Y2Si2O7 [P21/m]
functional: r²SCAN
average Bader charge of Y: 2.34 e
average Bader charge of Si: 3.32 e
average Bader charge of O: -1.62 e

Cu4Pd3Ti4 [Immm]
functional: r²SCAN
Bader volume averaged over Ti sites: 10.3 Å3
Bader volume averaged over Pd sites: 19.0 Å3
Bader volume averaged over Cu sites: 14.3 Å3

FSbSr [P2_1/m]
functional: HSE06
computed band gap with SOC: 0.00 eV

BaO8RuV2 [P-3]
functional: r²SCAN
average Bader charge of Ba: 1.69 e
average Bader charge of Ru: 2.05 e
average Bader charge of V: 2.24 e
average Bader charge of O: -1.03 e

CsCu2RbSe2 [P2_1/m]
functional: r2SCAN+rVV10
cell volume per atom: 34 Å^3/atom

LiNa3Se8Zr3 [R-3m]
functional: r²SCAN
energy above the ground-state hull: 57 meV atom⁻¹
atomization energy per atom: 4.31 eV/atom
volumetric mass density: 4.47 g cm⁻³

HfZrIr2 [Cmcm]
functional: r²SCAN
ratio of absorption cross-section to particle volume for a small sphere suspended in water at wavelengths of 400 to 700 nm: 12 μm²/μm³
ratio of absorption cross-section to particle volume for a small sphere suspended in water at wavelengths of 700 to 1350 nm: 4.1 μm²/μm³

SrInBi4 [Cmcm]
functional: r2SCAN+rVV10
absolute value of the nuclear quadrupole coupling constant of indium: 176 MHz
max. NQR freq. (In): 28.1 MHz